Calculated properties

CsFeCrO4 (No. 173)
functional: r²SCAN
net spin moment: 0.43 μ_B/atom

Cs2AgBSe4 (P-1)
functional: r²SCAN+rVV10
net spin moment: 0.00 μ_B/atom

silver tetrabromomercurate (Ag2HgBr4) (No. 65)
functional: PBEsol
net spin moment: 0.00 μ_B/atom

MnAs2O4 (P42/mbc)
functional: r²SCAN+U
net spin moment: 0.00 μ_B/atom

La4Mg2CuCd (P4/mmm)
functional: r²SCAN
net spin moment: 0.07 μ_B/atom

ordered Cs0.5Li0.5F (No. 227)
functional: HSE06
net spin moment: 0.00 μ_B/atom

Ca3Sn5 (No. 11)
functional: r²SCAN
net spin moment: 0.00 μ_B/atom

Li2GdPt2As2 (No. 166)
functional: r²SCAN
remark: the magnetic order is undecided
net spin moment: 0.00 μ_B/atom